According to LAK on r2SCAN geometries, a Zn atom (bonded to 4 O and 1 H; to 4 O without the defect; 1.77 Å from the defect) at an O vacancy holding one H (charge +1; as H on metal; the missing O was bonded to 1 In, 1 Ga and 2 Zn; nearest metals Zn at 1.7 Å, Zn at 1.8 Å, Ga at 2.1 Å, In at 3.0 Å and Zn at 3.2 Å) in InGaZnO4 (amorphous, quench rate = 3 K/ps) (remark: such values missed their lab check; a learned potential made the glass; includes a lasting rearrangement of the glass; the sign means little, as η is near 1) has a ⁶⁷Zn quadrupolar coupling constant C_Q of 10.8 MHz.